First-principles data

Al1 As1 Ga1 In1 Sb2 in P1
functional: PBEsol
average volume per atom: 28.5 Å3/atom

Fe1 Ir2 Pd1(11-20) slab in R3m, 4.0 Å thin film
functional: HSE06
net magnetic moment μ: 1.00 μB per atom